Simulation summary

crystal & system & method & remark & result \\
\hline
H-terminated Si(110) except at the reaction site & reaction AsH2C(CH3)3(g) → AsHC(CH3)3* + H* (dissociative adsorption) at two top atoms that surface each other across a trough (bare Si and bare Si), 1.25 nm² cell & RPBE//r2SCAN+rVV10 & r2SCAN+rVV10 missed its lab check on barriers; the saddle covers only part of the step & activation barrier (from the start of the path) 0.29 eV; transition-state energy (relative to the separated reactants) 0.12 eV; reverse barrier 1.87 eV \\
α-cristobalite SiO₂(101) with single silanols (one OH per surface Si) at 4.9 per nm² & reaction O-MoCl4* + HCOOH → O-MoCl3(O2CH)* + HCl (co-reactant's ligand exchange; following O-H* + MoCl5 → O-MoCl4* + HCl; the grafted Mo is bonded to one O of the surface), 1.63 nm² cell & RPBE//r2SCAN+rVV10 & r2SCAN+rVV10 missed its lab check on barriers; a lower path may exist & activation barrier (from the adsorbed state) 0.91 eV; transition-state energy (relative to the separated reactants) 0.79 eV; reverse barrier (from the adsorbed products) 0.11 eV \\